Simulation summary

GW (G0W0@r²SCAN) run on mullite-type Bi2Al4O9, start: r²SCAN finished: computed band gap = 4.87 eV
HSE06 run on GaTaO4 (gallium tantalate) [C2/m] finished: formation energy = -2.54 eV per atom
r²SCAN run on K3Pt6AuB2 [R-3m], (0001) surface, slab: large finished: adsorption energy of H by r2SCAN = -0.50 eV, adsorption energy of OOH by r2SCAN = 2.96 eV, adsorption energy of H less that of OOH by r2SCAN = -3.46 eV
r²SCAN run on TaVCo [Amm2], (102) slab finished: surface energy = 2.99 J/m²